First-principles data

PW91 gives LaFeLu2O6 (#38) a net spin moment of 0.5 μB per atom.
r2SCAN predicts that orthorhombic perovskite barium titanate ((001) in-plane biaxial strain of +2.4%) has a theoretical bandgap energy of 2.5 eV. In experiments on unstrained BaTiO3 (tetragonal, P4mm), the band gap is 3.2 eV (approximate).
rVV10 gives Y2PF3 (#65) a mean atomic volume of 24 Å^3/atom.
TPSS predicts that CeSb (Fm-3m) (+2% biaxial strain in the (001) plane) has a mean atomic volume of 33 Å^3/atom.